Simulation summary

We ran rev-vdW-DF2 on adsorbed CH3CCH on Mo(111) (remark: this method missed its lab check) and found that its adsorption energy E_ads (negative = bound) is -3.19 eV and its formation energy referenced to gas-phase CH4 and H2 is 1.64 eV.